First-principles data

Within r²SCAN+D3(BJ), Mg3Y3Rh2Zn (P-62m) is found to have a heat of formation of -0.53 eV/atom.